First-principles data

scalar-relativistic r2SCAN run on an isolated pair of neutral Cr and Sn atoms, lowest electronic state found, relative to the separate atoms (remark: not checked against measurements) finished: interaction energy ΔE_int at 1.3 Å = 46.47 eV, interaction energy ΔE_int at 1.4 Å = 30.19 eV, interaction energy ΔE_int at 1.5 Å = 19.41 eV, interaction energy ΔE_int at 1.6 Å = 12.32 eV, interaction energy ΔE_int at 1.8 Å = 4.498 eV, interaction energy ΔE_int at 2 Å = 1.042 eV
scalar-relativistic ωB97M-V run on isolated neutral S–Ca atom pair, lowest-energy state found, with respect to the isolated atoms (remark: not checked against measurements) finished: interaction energy ΔE_int at 0.45 Å = 996.8 eV, interaction energy ΔE_int at 0.5 Å = 749.9 eV, interaction energy ΔE_int at 0.6 Å = 457.7 eV, interaction energy ΔE_int at 0.7 Å = 300.9 eV, interaction energy ΔE_int at 0.8 Å = 199.5 eV, interaction energy ΔE_int at 0.9 Å = 128.1 eV
scalar-relativistic MP2 run on isolated neutral Sr–Cs atom pair, lowest-energy state found, with respect to the isolated atoms (remark: not checked against measurements) finished: interaction energy ΔE_int at 4.4 Å = 0.052 eV
scalar-relativistic PBE0 run on isolated neutral F–Bi atom pair, lowest-energy state found, with respect to the isolated atoms (remark: not checked against measurements; lacks spin-orbit coupling, which matters here) finished: interaction energy ΔE_int at 1.5 Å = 3.378 eV, interaction energy ΔE_int at 1.6 Å = -0.060 eV, interaction energy ΔE_int at 1.8 Å = -3.173 eV
scalar-relativistic LDA run on an isolated pair of neutral Sc and Xe atoms, lowest electronic state found, relative to the separate atoms (remark: not checked against measurements) finished: interaction energy ΔE_int at 2 Å = 4.829 eV, interaction energy ΔE_int at 2.2 Å = 2.131 eV, interaction energy ΔE_int at 2.4 Å = 0.878 eV, interaction energy ΔE_int at 2.6 Å = 0.329 eV, interaction energy ΔE_int at 2.8 Å = 0.100 eV, interaction energy ΔE_int at 3 Å = 0.004 eV
scalar-relativistic r2SCAN run on isolated neutral Al–Sc atom pair, lowest-energy state found, with respect to the isolated atoms (remark: not checked against measurements) finished: interaction energy ΔE_int at 0.45 Å = 858.6 eV, interaction energy ΔE_int at 0.5 Å = 633.6 eV, interaction energy ΔE_int at 0.6 Å = 372.6 eV, interaction energy ΔE_int at 0.7 Å = 239.7 eV, interaction energy ΔE_int at 0.8 Å = 164.5 eV, interaction energy ΔE_int at 0.9 Å = 112.1 eV
scalar-relativistic r2SCAN run on isolated neutral Co–Cu atom pair, lowest-energy state found, with respect to the isolated atoms (remark: not checked against measurements; r2SCAN's free Co atom has a configuration that isn't the lowest in CCSD(T)) finished: interaction energy ΔE_int at 0.9 Å = 130.7 eV, interaction energy ΔE_int at 1 Å = 78.34 eV, interaction energy ΔE_int at 1.1 Å = 47.14 eV, interaction energy ΔE_int at 1.2 Å = 28.57 eV, interaction energy ΔE_int at 1.3 Å = 17.40 eV, interaction energy ΔE_int at 1.4 Å = 10.19 eV
scalar-relativistic ωB97M-V run on isolated neutral B–Ni atom pair, lowest-energy state found, with respect to the isolated atoms (remark: not checked against measurements) finished: interaction energy ΔE_int at 0.35 Å = 790.1 eV, interaction energy ΔE_int at 0.4 Å = 565.1 eV, interaction energy ΔE_int at 0.45 Å = 412.7 eV, interaction energy ΔE_int at 0.5 Å = 302.8 eV, interaction energy ΔE_int at 0.6 Å = 162.7 eV, interaction energy ΔE_int at 0.7 Å = 86.97 eV
scalar-relativistic LDA run on isolated neutral Rh–Ag atom pair, lowest-energy state found, with respect to the isolated atoms (remark: not checked against measurements) finished: interaction energy ΔE_int at 0.8 Å = 568.0 eV, interaction energy ΔE_int at 0.9 Å = 340.3 eV, interaction energy ΔE_int at 1 Å = 212.0 eV, interaction energy ΔE_int at 1.1 Å = 135.5 eV, interaction energy ΔE_int at 1.2 Å = 86.73 eV, interaction energy ΔE_int at 1.3 Å = 54.96 eV
scalar-relativistic PBE0 run on isolated neutral Na–Ge atom pair, lowest-energy state found, with respect to the isolated atoms (remark: not checked against measurements) finished: interaction energy ΔE_int at 0.45 Å = 958.2 eV, interaction energy ΔE_int at 0.5 Å = 706.3 eV, interaction energy ΔE_int at 0.6 Å = 413.5 eV, interaction energy ΔE_int at 0.7 Å = 251.8 eV, interaction energy ΔE_int at 0.8 Å = 150.5 eV, interaction energy ΔE_int at 0.9 Å = 90.93 eV
scalar-relativistic MP2 run on an isolated pair of neutral C and Zr atoms, lowest electronic state found, relative to the separate atoms (remark: not checked against measurements) finished: interaction energy ΔE_int at 1 Å = 34.99 eV, interaction energy ΔE_int at 1.1 Å = 17.79 eV, interaction energy ΔE_int at 1.2 Å = 7.684 eV, interaction energy ΔE_int at 1.3 Å = 1.631 eV, interaction energy ΔE_int at 1.4 Å = -1.992 eV, interaction energy ΔE_int at 1.5 Å = -3.963 eV
scalar-relativistic MP2 run on isolated neutral Co–Kr atom pair, lowest-energy state found, with respect to the isolated atoms (remark: not checked against measurements) finished: interaction energy ΔE_int at 0.8 Å = 298.7 eV, interaction energy ΔE_int at 0.9 Å = 174.0 eV, interaction energy ΔE_int at 1 Å = 105.8 eV, interaction energy ΔE_int at 1.1 Å = 66.49 eV, interaction energy ΔE_int at 1.2 Å = 42.05 eV, interaction energy ΔE_int at 1.3 Å = 26.63 eV